Calculated properties

Q: What does r2SCAN + SOC give for n-type carriers in hexagonal Sb2Te (space group P-3m1, no. 164) (remark: The undoped crystal's own electrons and holes change the coefficient by 10 μV/K or more up to 10¹⁹ per cm³ at 300 K, up to 10²⁰ at 600 K and up to 10²⁰ at 900 K, and the second set's often at heavier doping and lower temperature too. Those values, of which some even have their sign reversed, hang on the gap, and on giving electrons and holes the same relaxation time. r2SCAN can close a real gap)?
A: The 900 K Seebeck coefficient when doped to 1e+18 carriers per cubic centimeter is -17 uV/K, the 900 K Seebeck coefficient when doped to 1e+19 carriers per cubic centimeter is -25 uV/K and the 900 K Seebeck coefficient when doped to 1e+20 carriers per cubic centimeter is -95 uV/K.

Q: What does HSE06 + SOC give for mobile holes (h⁺) in hexagonal LiMg2RuH7 (space group P6_3/mmc, no. 194) (remark: The holes are so heavy that they may hop rather than move in bands, which the calculation assumes)?
A: The 900 K Seebeck coefficient when doped to 1e+18 carriers per cubic centimeter is 889 uV/K, the 900 K Seebeck coefficient when doped to 1e+19 carriers per cubic centimeter is 691 uV/K, the 900 K Seebeck coefficient when doped to 1e+20 carriers per cubic centimeter is 493 uV/K and the 900 K Seebeck coefficient when doped to 1e+21 carriers per cubic centimeter is 295 uV/K.

Q: What does HSE06 + SOC give for n-type carriers in strontium hexaaluminate (SrAl12O19)?
A: The 900 K Seebeck coefficient when doped to 1e+18 carriers per cubic centimeter is -530 uV/K, the 900 K Seebeck coefficient when doped to 1e+19 carriers per cubic centimeter is -333 uV/K and the 900 K Seebeck coefficient when doped to 1e+20 carriers per cubic centimeter is -151 uV/K.

Q: What does HSE06 + SOC give for mobile holes (h⁺) in hexagonal MoNiP2 (space group P6_3/mmc, no. 194)?
A: The 900 K Seebeck coefficient when doped to 1e+18 carriers per cubic centimeter is -3 uV/K and the 900 K Seebeck coefficient when doped to 1e+19 carriers per cubic centimeter is -3 uV/K.

Q: What does HSE06 + SOC give for mobile holes (h⁺) in tetragonal Ba2Lu2O5 (space group P4/mmm, no. 123)?
A: The 900 K Seebeck coefficient when doped to 1e+18 carriers per cubic centimeter is 849 uV/K, the 900 K Seebeck coefficient when doped to 1e+19 carriers per cubic centimeter is 651 uV/K, the 900 K Seebeck coefficient when doped to 1e+20 carriers per cubic centimeter is 454 uV/K and the 900 K Seebeck coefficient when doped to 1e+21 carriers per cubic centimeter is 264 uV/K.

Task: estimate the HSE06 + SOC result for mobile holes (h⁺) in hexagonal LaPdP (space group P6_3/mmc, no. 194).
Answer: 900 K Seebeck coefficient when doped to 1e+19 carriers per cubic centimeter -5 uV/K

Q: What does HSE06 + SOC give for holes in C4H14F5InN2 (space group Ibam) (remark: The holes are so heavy that they may hop rather than move in bands, which the calculation assumes)?
A: The 900 K Seebeck coefficient when doped to 1e+18 carriers per cubic centimeter is 838 uV/K, the 900 K Seebeck coefficient when doped to 1e+19 carriers per cubic centimeter is 639 uV/K, the 900 K Seebeck coefficient when doped to 1e+20 carriers per cubic centimeter is 441 uV/K and the 900 K Seebeck coefficient when doped to 1e+21 carriers per cubic centimeter is 241 uV/K.

Q: What does HSE06 + SOC give for mobile holes (h⁺) in monoclinic Bi2Te3 (space group C2/m, no. 12)?
A: The 900 K Seebeck coefficient when doped to 1e+19 carriers per cubic centimeter is -9 uV/K.

Q: What does HSE06 + SOC give for mobile holes (h⁺) in alpha-ZnP2 (space group P4_32_12, no. 96)?
A: The 900 K Seebeck coefficient when doped to 1e+18 carriers per cubic centimeter is 728 uV/K, the 900 K Seebeck coefficient when doped to 1e+19 carriers per cubic centimeter is 530 uV/K, the 900 K Seebeck coefficient when doped to 1e+20 carriers per cubic centimeter is 333 uV/K and the 900 K Seebeck coefficient when doped to 1e+21 carriers per cubic centimeter is 149 uV/K.

Q: What does HSE06 + SOC give for mobile holes (h⁺) in hexagonal PbTe (space group P6_3/mmc, no. 194)?
A: The 900 K Seebeck coefficient when doped to 1e+18 carriers per cubic centimeter is 2 uV/K.

Task: estimate the r2SCAN + SOC result for n-type carriers in monoclinic Sr3B6O11F2 (space group P2_1, no. 4).
Answer: 900 K Seebeck coefficient when doped to 1e+21 carriers per cubic centimeter -53 uV/K

Task: estimate the r2SCAN + SOC result for n-type carriers in orthorhombic NbNiTe5 (space group Cmcm, no. 63) (remark: The undoped crystal's own electrons and holes change the coefficient by 10 μV/K or more up to 10²⁰ per cm³ at 300 K, up to 10²⁰ at 600 K and up to 10²¹ at 900 K, and the second set's often at heavier doping and lower temperature too. Those values hang on the overlap, and on giving electrons and holes the same relaxation time. r2SCAN can close a real gap. HSE06 gives these bands no gap).
Answer: 900 K Seebeck coefficient when doped to 1e+18 carriers per cubic centimeter -3 uV/K, 900 K Seebeck coefficient when doped to 1e+19 carriers per cubic centimeter -3 uV/K and 900 K Seebeck coefficient when doped to 1e+20 carriers per cubic centimeter -3 uV/K

Q: What does HSE06 + SOC give for mobile holes (h⁺) in triclinic CaBi2F12 (space group P-1, no. 2) (remark: The holes are so heavy that they may hop rather than move in bands, which the calculation assumes)?
A: The 900 K Seebeck coefficient when doped to 1e+18 carriers per cubic centimeter is 942 uV/K, the 900 K Seebeck coefficient when doped to 1e+19 carriers per cubic centimeter is 744 uV/K, the 900 K Seebeck coefficient when doped to 1e+20 carriers per cubic centimeter is 546 uV/K and the 900 K Seebeck coefficient when doped to 1e+21 carriers per cubic centimeter is 347 uV/K.

Task: estimate the r2SCAN + SOC result for n-type carriers in monoclinic MgP4O11 (space group P2_1/c, no. 14).
Answer: 900 K Seebeck coefficient when doped to 1e+18 carriers per cubic centimeter -561 uV/K, 900 K Seebeck coefficient when doped to 1e+19 carriers per cubic centimeter -364 uV/K and 900 K Seebeck coefficient when doped to 1e+20 carriers per cubic centimeter -176 uV/K

Q: What does r2SCAN + SOC give for mobile holes (h⁺) in hexagonal BeS (space group P6_3mc, no. 186)?
A: The 900 K Seebeck coefficient when doped to 1e+18 carriers per cubic centimeter is 732 uV/K, the 900 K Seebeck coefficient when doped to 1e+19 carriers per cubic centimeter is 534 uV/K, the 900 K Seebeck coefficient when doped to 1e+20 carriers per cubic centimeter is 339 uV/K and the 900 K Seebeck coefficient when doped to 1e+21 carriers per cubic centimeter is 158 uV/K.

Q: What does HSE06 + SOC give for mobile holes (h⁺) in 4H-SnS2 (space group P6_3mc, no. 186)?
A: The 900 K Seebeck coefficient when doped to 1e+18 carriers per cubic centimeter is 864 uV/K, the 900 K Seebeck coefficient when doped to 1e+19 carriers per cubic centimeter is 665 uV/K, the 900 K Seebeck coefficient when doped to 1e+20 carriers per cubic centimeter is 467 uV/K and the 900 K Seebeck coefficient when doped to 1e+21 carriers per cubic centimeter is 272 uV/K.

Task: estimate the r2SCAN + SOC result for mobile holes (h⁺) in orthorhombic AuAsSe (space group Pca2_1, no. 29) (remark: The undoped crystal's own electrons and holes change the coefficient by 10 μV/K or more up to 10¹⁹ per cm³ at 600 K and up to 10¹⁹ at 900 K, and the second set's often at heavier doping and lower temperature too. Those values, of which some even have their sign reversed, hang on the gap, and on giving electrons and holes the same relaxation time. r2SCAN usually makes a gap too narrow. HSE06 gives these bands a gap of 0.71 eV).
Answer: 900 K Seebeck coefficient when doped to 1e+18 carriers per cubic centimeter -9 uV/K

Task: estimate the r2SCAN + SOC result for mobile holes (h⁺) in orthorhombic Pd2As (space group Cmc2_1, no. 36) (remark: The undoped crystal's own electrons and holes change the coefficient by 10 μV/K or more up to 10²¹ per cm³ at 300 K, up to 10²¹ at 600 K and up to 10²¹ at 900 K, and the second set's often at heavier doping and lower temperature too. Those values, of which some even have their sign reversed, hang on the overlap, and on giving electrons and holes the same relaxation time. r2SCAN can close a real gap. HSE06 gives these bands no gap).
Answer: 900 K Seebeck coefficient when doped to 1e+21 carriers per cubic centimeter 7 uV/K

Task: estimate the r2SCAN + SOC result for n-type carriers in hexagonal ScAl3C3 (space group P6_3/mmc, no. 194) (remark: The undoped crystal's own electrons and holes change the coefficient by 10 μV/K or more up to 10¹⁹ per cm³ at 600 K and up to 10²⁰ at 900 K, and the second set's often at heavier doping and lower temperature too. Those values hang on the gap, and on giving electrons and holes the same relaxation time. r2SCAN usually makes a gap too narrow. HSE06 gives these bands a gap of 0.74 eV).
Answer: 900 K Seebeck coefficient when doped to 1e+18 carriers per cubic centimeter -58 uV/K

Q: What does HSE06 + SOC give for mobile holes (h⁺) in 6H-CdI2 (space group P3m1, no. 156)?
A: The 900 K Seebeck coefficient when doped to 1e+18 carriers per cubic centimeter is 757 uV/K, the 900 K Seebeck coefficient when doped to 1e+19 carriers per cubic centimeter is 559 uV/K, the 900 K Seebeck coefficient when doped to 1e+20 carriers per cubic centimeter is 364 uV/K and the 900 K Seebeck coefficient when doped to 1e+21 carriers per cubic centimeter is 182 uV/K.

Q: What does HSE06 + SOC give for n-type carriers in tetragonal K3Ta(O2)4 (space group I-42m, no. 121)?
A: The 900 K Seebeck coefficient when doped to 1e+18 carriers per cubic centimeter is -780 uV/K, the 900 K Seebeck coefficient when doped to 1e+19 carriers per cubic centimeter is -582 uV/K, the 900 K Seebeck coefficient when doped to 1e+20 carriers per cubic centimeter is -385 uV/K and the 900 K Seebeck coefficient when doped to 1e+21 carriers per cubic centimeter is -201 uV/K.

Task: estimate the HSE06 + SOC result for electrons in Ge5As2Te8 (space group P-3m1).
Answer: 900 K Seebeck coefficient when doped to 1e+18 carriers per cubic centimeter 106 uV/K and 900 K Seebeck coefficient when doped to 1e+19 carriers per cubic centimeter 61 uV/K

Task: estimate the HSE06 + SOC result for electrons in Ge2As2Te5 (space group P-3m1).
Answer: 900 K Seebeck coefficient when doped to 1e+18 carriers per cubic centimeter -61 uV/K

Q: What does HSE06 + SOC give for holes in Mg15ZnO16 (space group P4/mmm)?
A: The 900 K Seebeck coefficient when doped to 1e+18 carriers per cubic centimeter is 837 uV/K, the 900 K Seebeck coefficient when doped to 1e+19 carriers per cubic centimeter is 639 uV/K, the 900 K Seebeck coefficient when doped to 1e+20 carriers per cubic centimeter is 441 uV/K and the 900 K Seebeck coefficient when doped to 1e+21 carriers per cubic centimeter is 247 uV/K.